formula & system & method & remark & core-level W 4f binding-energy shift (relative to the mean line inside the monolayer WS2 without the defect) [eV] \\
\hline
amorphous HfO2 on monolayer WS2 & W atom (bonded to 5 S at 2.37 to 2.42 Å; 2.4 Å from the defect's centre; 3.0 Å into the monolayer WS2 from the other interface) at an S vacancy (charge -1; spin moment 1 μB; 1.5 Å into the monolayer WS2 from the interface) in a stack & HSE06 ΔSCF on HSE06+D3(BJ) geometries & atoms' shifts narrowly missed their lab check; one small model of the interface; the mean of any spin-split line & -0.89 \\